{"compound": "KFeS3", "space_group": "R-3m", "method": "r²SCAN", "G_Hill [GPa]": 15.65, "Hill Young's modulus EH [GPa]": 41.34, "C11 [GPa]": 98.16, "C12 [GPa]": 54.60, "C13 [GPa]": 18.57, "C33 [GPa]": 34.00}
{"compound": "Ti6NbVCo8", "space_group": "I4/mmm, No. 139", "method": "PET-OMat-S (machine-learned potential)", "G_Hill [GPa]": 58.65, "Hill Young's modulus EH [GPa]": 156.3, "maximum zone-centre vibrational frequency of the computational cell [cm⁻¹]": 303.4, "mixing energy relative to Ti3VCo4 and Ti3NbCo4 in the P4/mmm structure [meV per atom]": 9.198, "Hill-averaged Poisson ratio": 0.333, "vL (polycrystal) [km/s]": 5.763}
{"compound": "quaternary Heusler CrFeCoGe", "space_group": "F-43m", "method": "SevenNet-0 (machine-learned potential)", "G_Hill [GPa]": 10.64, "Hill Young's modulus EH [GPa]": 31.38, "C11 [GPa]": 225.1, "C12 [GPa]": 193.3, "C44 [GPa]": 8.10, "Hill-averaged Poisson ratio": 0.474}
{"compound": "FeCo3Ni8", "space_group": "P-31m, No. 162", "method": "MACE-MPA-0 (machine-learned potential)", "G_Hill [GPa]": 94.88, "Hill Young's modulus EH [GPa]": 246.9, "C11 [GPa]": 346.1, "C12 [GPa]": 159.1, "C13 [GPa]": 115.6, "C33 [GPa]": 391.9}